Calculated properties

Compound; Symmetry; System; Functional; Remark; Result; measured
Zr3HfO8; Pmm2; +2% uniaxial strain along [001]; r2SCAN; -; "length of lattice vector a 3.586 Å; b 7.169 Å; c 5.317 Å; density 7.048 g/cc; mean nearest-neighbour distance 2.060 Å; shortest center-to-vertex distance in the O coordination polyhedron 2.050 Å"; -
Zr3CN2; No. 71; [001]–[010] shear strain: +3.6%; PBEsol; -; "density of states within about 0.2 eV of the Fermi energy 0.283 states/eV per atom; elastic strain energy 7.389 meV atom⁻¹; shear stress 5.408 GPa"; -
Fe6SiO8; No. 186; -; PBE+U; -; largest on-site spin moment 3.700 μ_B; -
Al2Ru; No. 225; -; r²SCAN+rVV10; -; volume 16 A^3/atom; -
HfSi2C3; No. 156; -; MACE-MPA-0 (machine-learned potential); -; formation energy per atom 0.0 eV/atom; -
cubic zinc selenide; -; under biaxial strain of +1.5% in the (001) plane; PBEsol; -; "density 5.313 g/cc; mean nearest-neighbour distance 2.448 Å; shortest center-to-vertex distance in the Zn coordination polyhedron 2.448 Å; distance from Zn to its farthest first-shell neighbor 2.448 Å; strain perpendicular to the (001) plane -1.838 %"; unstrained ZnSe (F-43m): density 5.26 g/cm³ (theoretical density)
tungsten diselenide (WSe2); -; 2D sheet, constrained to the PtSe2 lattice; PBE; -; vacuum work function 4.9 eV; -
MnBi2Te4; -; 2D sheet, +6% in-plane biaxial strain; PBEsol; -; "largest on-site spin moment 4.221 μ_B; elastic strain energy 42.70 meV atom⁻¹; average in-plane stress σ2D (+ tensile, − compressive) 4.586 N/m"; -
MoVC2; No. 164; -; LDA; -; formation energy per atom -0.1 eV/atom; -
K3As5O9; P31m; -; r2SCAN; -; lowest optical phonon frequency at Γ (imaginary shown as negative) 13.11 cm^-1; -
Ti3MoSi3Ge; No. 6; under biaxial strain of -1.5% in the (001) plane; PBE; -; volume 15 A^3/atom; -
ZrSi2O6; No. 21; -; optB88-vdW; doubtful; directionally averaged hole effective mass (harmonic mean) 1.957 m_e; -
wurtzite silicon carbide; -; initially wurtzite; PET-OMat-S (machine-learned potential); -; relative total energy (R3m phase taken as zero) 4.90 meV atom⁻¹; -
InBP2; No. 160; -; MACE-MPA-0 (machine-learned potential); -; bulk modulus K 72 GPa; -
Sn3C3Si2; No. 156; -; PBEsol; -; formation energy per atom 0.7 eV/atom; -
Sr2RuSnO6; C2/m; +2% biaxial strain in the (100) plane; PBE; -; "length of lattice vector a 9.823 Å; b 5.798 Å; c 5.887 Å; density 6.024 g/cc; mean nearest-neighbour distance 2.133 Å; shortest center-to-vertex distance in the O coordination polyhedron 2.012 Å"; -